Calculated properties

crystal; symmetry; system; method; remark; result
In-Ga-O in the amorphous phase (In:Ga at. ratio 1:5); -; Ga atom (bonded to 4 O at 1.83 to 1.86 Å), quenched, defect-free, sample ID 4; LAK on r²SCAN geometries; "such values missed their lab check; a learned potential made the glass; the sign means little, as η is near 1"; quadrupole coupling C_Q of ⁷¹Ga 14.7 MHz
polar orthorhombic (Pca21) ZrO2 with Er on 6.25% of the cation sites and compensating vacancies on 1.56% of the O sites; -; clamped to the polar phase's (001) plane at +2% biaxial strain, in its own lowest orientation, one quasi-random Zr30Er2O63 cell; r²SCAN+rVV10; -; "effective coordination number of Er 6.3; mean bond length of Er 2.264 Å; effective coordination number of Zr 6.5; mean bond length of Zr 2.150 Å; effective coordination number of O 3.3; mean bond length of O 2.155 Å"
gaseous Si(OMe)3(OPh); -; name: trimethoxy(phenoxy)silane; binary-encounter-Bethe (BEB) theory on Hartree-Fock orbitals with an ωB97M-V threshold; this method missed its lab check; peak total electron-impact ionization cross section 27.9 Å²
ordered Hf0.5Zr0.5O2; Pc, no. 7; Si_{Hf}–Sc_{Hf} center, polar orthorhombic phase, Hf and Zr in alternate (001) planes, charge 0, spin 1/2, about C1 symmetry, nucleus: Sc with 7 O at 2.04 to 2.80 Å, part of the defect, 2.8 Å from the atom with the most spin; PBEsol on HSE06 geometries; a lower, rearranged state exists; net spin on the atom (in its Voronoi cell) -0.001 electrons
O-deficient site (V_O) with added H close to the a-La2O3/a-SiO2 interface; -; 0.3 Å into the a-SiO2 from interface 1; HSE06 hybrid DFT; "one site in one model; the passivant doesn't stay bonded at the defect; includes a wider rearrangement of the stack; an unsure charge correction; its depth differs with its charge; not checked against measurements"; binding energy (positive if bound) relative to interstitial H 3.5 Å into the amorphous SiO2 (Fermi level at the VBM of amorphous La2O3) -0.55 eV
monoclinic hafnium(IV) oxide; P21/c, no. 14; N_{O}–Ba_{Hf} center, charge +2, spin 1/2, on the O site with 3 Hf at a mean 2.08 Å, about C1 symmetry, nucleus: O with 3 Hf at 2.10 to 2.16 Å, 2.65 Å from the atom with the most spin; HSE06 hybrid DFT; -; "principal ¹⁷O hyperfine value (smallest in size) -0.20 MHz; principal ¹⁷O hyperfine value (middle in size) -0.41 MHz; principal ¹⁷O hyperfine value (largest in size) -8.78 MHz; core-polarization part of the isotropic ¹⁷O hyperfine coupling 2.02 MHz"
elementary step SiH4* → H* + SiH3* on an Si-terminated MnP-type RhSi(011) slab (lattice setting b < a < c) carrying 12.6 preadsorbed Si per nm²; -; slab area 1.58 × 10⁻¹⁴ cm² per cell; rev-vdW-DF2; "not checked against measurements; the search may have missed a lower arrangement of the layer"; reaction energy (each species adsorbed separately) -0.74 eV
Si2Cl6(ads) → SiCl2SiCl3(ads) + Cl(ads) on Si-terminated NbSi2(10-12), CH3O-precovered at 3.9 nm⁻²; -; slab area 1.53 × 10⁻¹⁴ cm² per cell; r²SCAN+rVV10//rev-vdW-DF2; "the same calculation in rev-vdW-DF2 missed its lab check on clean surfaces' barriers; the layer rearranges into a higher form than its reference, and a lower one may exist; it binds differently on the clean surface"; energy of the transition state less that on the clean surface, both relative to the gas 0.06 eV
amorphous Al2O3 surface with OH at an areal density of 7.2 nm⁻²; -; N atom (bonded to 2 C and Zr) of intact adsorbed ZrCp(NMe2)3, coverage 0.45 × 10¹⁴ cm⁻²; PBEsol ΔSCF on r²SCAN+rVV10 geometries; "its lab check passed, but had no case like this; one small patch, and a learned potential made the glass; the surface is metastable, as it has a lower form; at best metastable, as a reacted form is lower; a bond of the surface opens"; core-level N 1s binding energy (from the vacuum level of the adsorbate-free surface, calibrated to one measured line) 403.65 eV
hexagonal tantalum(III) nitride; P-6m2, no. 187; vacancy-mediated migration of Pd, N sublattice, paired with V_N, rich limits at the elemental references or the onset of spontaneous vacancy formation, other compounds not considered; r2SCAN meta-GGA; "this method missed its lab check; diffusion in real samples may be far faster"; "activation energy of diffusion with equilibrium vacancies (Ta-rich) 5.65 eV; activation energy of diffusion with equilibrium vacancies (N-rich) 8.30 eV"
Si3H8* dissociating to SiH3SiH2* + SiH3* on Co/Si-terminated CoSi(100) carrying 0.6 preadsorbed iPr-dad per square nanometre; -; 1.56 nm² cell, iPr-dad: 1,4-diisopropyl-1,4-diazabutadiene; harmonic transition-state theory on RPBE//rev-vdW-DF2; "an adsorbate has partly split; an adsorbed state may be short-lived; it may split as it lands"; "log10 of the forward rate constant in s⁻¹ (200 °C) 7.9; log10 of the forward rate constant in s⁻¹ (300 °C) 8.8; log10 of the forward rate constant in s⁻¹ (400 °C) 9.3"
amorphous mixed oxide of indium, gallium and zinc in the atomic proportions 3:1:1; -; "In atom (bonded to 5 O; 3.84 Å from the defect) at an O vacancy (charge +2; the missing O was bonded to 3 In; nearest metals In at 2.2 Å, In at 2.5 Å, In at 3.1 Å, Ga at 3.5 Å and In at 3.5 Å)"; r2SCAN meta-GGA; "such values missed their lab check, which had only other elements; a learned potential made the glass"; "quadrupole coupling C_Q of ¹¹⁵In -249 MHz; field-gradient asymmetry η 0.87"
SiH2I2* dissociation to SiH2I* + I* on the (100) face of Ni-terminated δ-Ni2Si, axes chosen so that b < a < c, carrying 13.4 Si per nm²; -; slab area 1.05 × 10⁻¹⁴ cm² per cell; harmonic transition-state theory on rev-vdW-DF2; "this method missed its lab check on clean surfaces' barriers; the surface itself rearranges; the saddle is mainly another motion than the bond's breaking"; "log10 of the forward rate constant in s⁻¹ (200 °C) 10.0; log10 of the forward rate constant in s⁻¹ (300 °C) 10.3; log10 of the forward rate constant in s⁻¹ (400 °C) 10.6; log10 of the backward rate constant in s⁻¹ (300 °C, per site at unit coverages) -3.5; log10 of the reaction probability per collision from the gas (300 °C) -1.3"
Ga-Zn-O in the amorphous phase (Ga:Zn at. ratio 1:5); -; "Ga atom (with a share of the trapped electrons; neighbours O at 1.87, 1.89 and 1.89 Å; nearest metal Zn at 2.41 Å; 1.49 Å from the defect) at an O vacancy with one H 2.3 Å away (charge -1; as H on metal; the missing O was bonded to 1 Ga and 3 Zn; the metals nearest to the vacant site are Zn at 1.3 Å, Ga at 1.5 Å, Zn at 2.0 Å, Zn at 2.4 Å and Zn at 3.5 Å)"; r2SCAN meta-GGA; "such values missed their lab check; a learned potential made the glass; metals trap two of the electrons, and in HSE06 such forms are almost never as stable as charge +1"; "quadrupole coupling C_Q of ⁷¹Ga -16.7 MHz; field-gradient asymmetry η 0.49"
the reaction SiCl4* → SiCl3* + Cl* on Ru/Si-terminated CsCl-type RuSi(110) precovered with 14.4 Si per nm²; -; 0.97 nm² cell; RPBE//rev-vdW-DF2; "DFT didn't follow the whole path; the clean surface's value is doubtful; it binds differently on the clean surface"; energy of the transition state less that on the clean surface, both relative to the gas -0.15 eV
GaN(0001), with OH on three in four of the top Ga atoms and H2O on the rest; -; "surface O atom (bonded to 2 H and Ga; donating 2 H bonds to O; level with the adsorbate-free surface's top heavy atom; one of 2 alike) beside the adsorbed product of the step O-H* + ZnEt2 → O-ZnEt* + C2H6, coverage 0.95 per nm²"; HSE06 ΔSCF on r²SCAN+rVV10 geometries; "its lab check passed, but had no case like this; the slab has an unscreened polarization field; the surface is metastable, as it has a lower form; the slab's own field lowers the top's lines by roughly 0.2 eV against the substrate's; the product may have lower forms"; core-level O 1s binding energy (from the vacuum level of the adsorbate-free surface, calibrated to one measured line) 538.25 eV
a-SiO2 with 4.1 surface OH sites per nm²; -; band of the symmetric N-C stretch of CH3 bonded to N (2 modes per cell) at the reacting site before the step O-H* + O-Hf(C5H5)(NMe2)2* → (O)2Hf(C5H5)(NMe2)* + HNMe2 (earlier: HfCp(NMe2)3 binds at O-H and loses NMe2 as HNMe2), computational cell 1.5 nm² in area; DFT (PBEsol); "not checked against measurements; one small patch, and a learned potential made the glass"; infrared intensity (per cell, field normal to the surface) 33 km/mol
hexagonal titanium; P63/mmc, no. 194; added Zn atom, occupying a Ti site after displacing its Ti atom; r2SCAN meta-GGA; -; "magnetic moment of Zn 0 μB; relaxation volume 15.1 Å³; shortest Zn-Ti distance 2.35 Å"
amorphous mixed oxide of indium, gallium and zinc in the atomic proportions 3:1:2; -; "Zn atom (bonded to 4 O; 3.21 Å from the defect) at interstitial H (charge +1; as a hydroxyl; nearest metals Ga at 2.3 Å, In at 2.7 Å, In at 2.7 Å, In at 2.9 Å and In at 2.9 Å)"; HSE06 on r²SCAN geometries; "such values missed their lab check; a learned potential made the glass; includes a lasting rearrangement of the glass"; quadrupole coupling C_Q of ⁶⁷Zn -23.8 MHz
GaAlAs2 (P-4m2) with a substitutional Be concentration of 3.4×10²⁰/cm³ (3.12% of Al lattice sites); -; ordered alloy phase, periodic dopants in the neutral charge state, undoped r2SCAN lattice vectors, spin-orbit effects omitted; LAK on r²SCAN geometries; not checked against measurements; Fermi level below the valence band edge (undoped host with as many holes in jellium) 0.120 eV
O-deficient site (V_O) with added F close to the a-Al2O3/a-SiO2 interface; -; 2.1 Å into the a-Al2O3 from interface 1; r2SCAN meta-GGA; "one site in one model; an unsure charge correction; a lower structure may be missing; not checked against measurements"; "passivation reaction energy (negative if exothermic) exchanging atoms with F2 molecules (Fermi level at mid-gap of amorphous Al2O3) -5.33 eV; passivation reaction energy (negative if exothermic) from HF, releasing 1/2 H2 (Fermi level at mid-gap of amorphous Al2O3) -2.51 eV"
the reaction WOF4* → WF4* + O* on Si-terminated tetragonal WSi2(112) precovered with 5.6 I per nm²; -; 1.24 nm² cell; harmonic transition-state theory on rev-vdW-DF2; "this method missed its lab check on clean surfaces' barriers; the layer has a lower arrangement that the search missed; the surface itself rearranges; the layer rearranges into a higher form than its reference, and a lower one may exist; may include a further rebuilding of the surface; DFT didn't follow the whole path; may be too fast, as any rise to the separated fragments isn't counted"; log10 of the reaction probability per collision from the gas (300 °C, if the layer doesn't block it) -22.9
reaction Hf(CH3)(Cp)* → Hf(CH3)* + (Cp)* on Si-terminated HfSi(210) (axes b < c < a); -; -; optB88-vdW//rev-vdW-DF2; this method puts whole depositions too far uphill; reaction energy (each species adsorbed separately) 1.41 eV
zinc-blende gallium monophosphide; F-43m, no. 216; Zn_{Ga}–N_{P} center, charge -1, atom: Ga with 1 N at 2.01 Å and 3 P at 2.40 to 2.41 Å, 2.0 Å from the defect; PBEsol ΔSCF on r²SCAN geometries; "such values missed their lab check, which had only other elements; one k-point can split like atoms by about 0.3 eV"; core-level Ga 2p binding-energy shift (relative to the perfect crystal) -0.12 eV
amorphous mixed oxide of indium, gallium and zinc in the atomic proportions 4:1:1; -; O atom (bonded to 4 In at 2.11 to 2.50 Å), quenched, defect-free, sample ID 6; r²SCAN with semicore states; "such values missed their lab check; a learned potential made the glass"; quadrupole coupling C_Q of ¹⁷O 1.86 MHz
CuAu-type In0.5Ga0.5As; -; C_{As}–C_{As} center, ordered alloy, ground-state structure in each charge state; r2SCAN meta-GGA; "the pair may not be bound; not checked against measurements"; "lowest principal value of the elastic dipole (positive if it expands the crystal) (charge -2, Fermi level at the valence band top) -25.8 eV; middle principal value of the elastic dipole (positive if it expands the crystal) (charge -2, Fermi level at the valence band top) -23.5 eV; highest principal value of the elastic dipole (positive if it expands the crystal) (charge -2, Fermi level at the valence band top) -19.1 eV"
hexagonal indium mononitride; P63mc, no. 186; wurtzite, uniaxial tension along [10-10], all other stress components relaxed; r2SCAN meta-GGA; -; "transverse strain (along [-12-10], at 15% tensile strain) -3.3 %; transverse strain (along [-12-10], at 16.2% tensile strain) -3.1 %; transverse strain (along [-12-10], at 16.9% tensile strain) -3.0 %; transverse strain (along [-12-10], at 17.2% tensile strain) -2.6 %"
van der Waals heterostructure of monolayer SnS2 on polar monolayer Al2Se3 (α-In2Se3 structure); -; 1×1/1×1 stack, matching strain applied to the polar layer, its 6-fold side facing SnS2 and its polarization P pointing away; r²SCAN+rVV10; not checked against measurements; "valence band maximum relative to the vacuum above (at 0.17 of the way from Γ to M) -6.679 eV; share of the valence band maximum on layer 1 from the bottom 100 %; share of the valence band maximum on layer 2 from the bottom 0.00 %; conduction band minimum relative to the vacuum above (at M) -5.178 eV; share of the conduction band minimum on layer 1 from the bottom 5 %; share of the conduction band minimum on layer 2 from the bottom 95 %"
slab of hexagonal wurtzite Ga0.67Sc0.33N(0001) in contact on both sides with the B-terminated surface of short-circuited ZrB2(0001) electrodes; -; abrupt-interface single-domain slab with 8 cation planes, minority cations forming ordered zigzag chains, film lattice imposed in plane on AlB2-type ZrB2; r²SCAN+rVV10; "this method missed its lab check; includes any change in the interface's bonding"; "change in the electron barrier on polarization switching (pointing away from the electrode minus toward it) -0.99 eV; effective screening length -0.036 Å"
INT3 of OH⁻ attack on the Si-O bond of the SiF3-OSi(OH)3 cluster model of SiO2 in aqueous solution; -; "4 further explicit waters, etchant at 1 mol/L, associative path; at this point: adduct"; B3LYP-D4/C-PCM; -; Si-O distance (bond to the leaving group) 1.711 Å
an O vacancy holding one H in amorphous Al-Sn-Zn oxide (Al:Sn:Zn = 1:2:4); -; -; HSE06 (relaxed in HSE06); "a learned potential made the glass; not checked against measurements"; "standard deviation over sites of the reaction energy per H of filling the vacancy from H2 gas (charge 0 when empty and +1 when filled, Fermi level at the conduction band minimum) 0.47 eV; standard deviation over sites of the reaction energy per H of filling the vacancy from H2 gas (charge +2 when empty and +1 when filled, Fermi level at the conduction band minimum) 0.30 eV"
vacancy–substitutional complex V_Se–Y_Mo in a freestanding 2H-MoSe2 sheet; -; -; r²SCAN+rVV10+SOC; such values missed their lab check; "transition level above valence band (+1/0) -0.22 eV; transition level below conduction band (+1/0) 1.68 eV; transition level relative to the vacuum level (+1/0) -5.70 eV; transition level above valence band (0/-1) 0.63 eV; transition level below conduction band (0/-1) 0.83 eV; transition level relative to the vacuum level (0/-1) -4.85 eV"